DFT results

Calculations on Cd3AsI3 (Amm2, No. 38) with r²SCAN+rVV10 yield a formation energy of -0.5 eV per atom.